DFT results

Q: What does GGA-PBEsol give for a neutral O vacancy (site 2 of 3) in a sheet of As2O3 (20-atom cell)?
A: The electron affinity is 2.69 eV.

Q: What does rev-vdW-DF2 give for Ir$_\text{W}$ in tungstenite (WS$_{2}$) (space group P6$_{3}$/mmc) (1/8 substitution)?
A: The substitutional energy is 3.91 eV.